Simulation summary

[LDA] NbTiSr₂O₆ [P4/mmm]: DOS near E_F (about ±0.2 eV) = 0.198 states/eV per atom
[PBEsol] Co₆TiGe₆ [P6/mmm], biaxially strained by -1.5% in the (0001) plane: a = 4.887 Å, lattice parameter c = 7.708 Å, theoretical density = 8.722 g cm⁻³, ⟨d_NN⟩ = 2.420 Å, shortest Co–neighbor distance in the first coordination shell = 2.380 Å, maximum distance from Co to its first-shell neighbors = 2.530 Å
[optB86b-vdW] V₃ZrSi₄ [Pm] (remark: doubtful: it includes the strain energy of another functional's geometry): formation energy per atom = -0.46 eV per atom
[SCAN] BiZrBaNaO₆ [P4/nmm], -1.5% strain along the [110] axis, no transverse cell relaxation: theoretical smallest direct gap = 2.065 eV
[PBEsol] HfSnSi2O8 [Pm]: volume = 10.0 Å³/atom
[MACE-MPA-0 (machine-learned potential)] SRO [Pm-3m], cell parameters taken from SrHfO₃ (remark: without LO-TO splitting): highest-frequency Γ mode without LO–TO splitting = 347 1/cm
[AM05] MnP-type NiSi [Pnma], +6.75% shear strain between [010] and [100]: DOS near E_F (about ±0.2 eV) = 0.261 states/eV per atom, ΔE vs. the undeformed cell = 24.17 meV atom⁻¹, tangential stress = 9.737 GPa
[MACE-MPA-0 (machine-learned potential)] FeCu [R-3m]: lowest zone-center optical phonon frequency (negative if imaginary) = 110.1 1/cm
[PET-OMat-S (machine-learned potential)] CuVO₄ [Imma], +2% uniaxial strain parallel to [001]: ΔE vs. the undeformed cell = 0.502 meV atom⁻¹, uniaxial tensile stress (negative in compression) = 0.656 GPa
[r2SCAN] LiAlNb2O6 [Pmm2]: volume = 11.5 Å³/atom
[r2SCAN] HfNbSe4, sheet, on the lattice of HfVSe4: DOS near E_F (about ±0.2 eV) = 0.369 states/eV per atom
[PBE] SrBiCuO3 [Cmcm]: average electron effective mass = 0.44 mₑ
[PET-OMat-S (machine-learned potential)] LiCrPO4 [I-4]: volume = 12.6 Å³/atom
[PBEsol] Co₄NbTi [F-43m], biaxially strained by +2.4% in the (111) plane: DOS near E_F (about ±0.2 eV) = 1.497 states/eV per atom, spin polarization P close to the Fermi level = -12.42 %, maximum spin magnetic moment on a single atom = 0.537 Bohr magnetons, mean biaxial stress (tension positive) = 10.01 GPa
[LDA] NbYPb₂O₆ [Fm-3m]: lowest zone-center optical phonon frequency (negative if imaginary) = -205.3 1/cm
[PET-OMAD-S (machine-learned potential)] NbTiGe₄ [F222]: volume = 15.7 Å³/atom